Computed values

An O atom (bonded to 2 In, 1 Ga and 1 Zn; to 1 In, 1 Ga and 1 Zn without the defect; 3.32 Å from the defect) at an O vacancy holding one H (charge -1; as H on metal; the missing O was bonded to 2 In and 1 Zn; nearest metals Zn at 1.4 Å, Ga at 1.5 Å, In at 2.4 Å, Zn at 2.9 Å and Zn at 3.5 Å) in a-InGaZnO4 (cooling rate 3 K/ps) was studied in r2SCAN (remark: not checked against measurements; a learned potential made the glass; metals trap two of the electrons, and in HSE06 such forms are almost never as stable as charge +1; without the cell's charged background, about 0.2 eV higher per unit of positive charge; with the core hole its sign may differ), where its O 1s binding energy shift in the initial-state approximation, relative to the O mean in the pristine film equals 0.41 eV and its O 1s binding energy shift in the initial-state approximation, relative to the same atom without the defect equals 0.00 eV.